DFT results

According to DFT (r2SCAN), NaZn2GaO4 (space group I-42m) (+2% biaxial strain in the (110) plane) has a strain normal to the (110) plane of -2.079 %. At the DFT (r2SCAN) level, LaPdMnGe$_2$ (space group #119) (-1% (110) biaxial strain) shows a strain normal to the (110) plane of 0.931 %. At the DFT (r2SCAN) level, β-beryllia (+1.5% (110) biaxial strain) shows a strain normal to the (110) plane of -0.761 %. At the DFT (r2SCAN) level, RuCoNiAl$_3$ (space group #99) (+1% (110) biaxial strain) shows a strain normal to the (110) plane of -0.556 %. At the DFT (r2SCAN) level, Y$_2$PdAg (space group #123) (-2% (110) biaxial strain) shows a strain normal to the (110) plane of 2.077 %. According to DFT (r2SCAN), FePtNi (space group #107) (+1.6% (110) biaxial strain) has a strain normal to the (110) plane of -2.017 %. At the DFT (r2SCAN) level, NaCuC2 (space group P4/mmm) (+1% biaxial strain in the (110) plane) shows a strain normal to the (110) plane of -0.354 %. At the DFT (r2SCAN) level, chalcopyrite beryllium silicon nitride (+2% (110) biaxial strain) shows a strain normal to the (110) plane of -0.674 %. According to hybrid DFT (HSE06), Ga2Se2Te (space group I41md) (-3% biaxial strain in the (110) plane) has a strain normal to the (110) plane of 2.218 %. According to hybrid DFT (HSE06), ordered Cd$_{0.25}$Hg$_{0.5}$Zn$_{0.25}$Te (space group #115) (-2% (110) biaxial strain) has a strain normal to the (110) plane of 2.464 %. At the DFT (PBEsol) level, chalcopyrite cadmium tin arsenide (+0.8% (110) biaxial strain) shows a strain normal to the (110) plane of -0.607 %. At the hybrid DFT (HSE06) level, ordered Ba$_{0.8}$Ca$_{0.2}$Te (space group #139) (+1.6% (110) biaxial strain) shows a strain normal to the (110) plane of -0.450 %. At the DFT (r2SCAN) level, Mg$_6$ZnO$_7$ (space group #139) (+0.8% (110) biaxial strain) shows a strain normal to the (110) plane of -0.534 %. According to hybrid DFT (HSE06), Pb4CdS3Se2 (space group I4mm) (+2.25% biaxial strain in the (110) plane) has a strain normal to the (110) plane of -0.390 %. According to DFT (r2SCAN), MnRh$_2$Al$_3$ (space group #123) (+3% (110) biaxial strain) has a strain normal to the (110) plane of -1.887 %. At the DFT (r2SCAN) level, TiAl3-type Pd$_3$In (+1% (110) biaxial strain) shows a strain normal to the (110) plane of -1.104 %.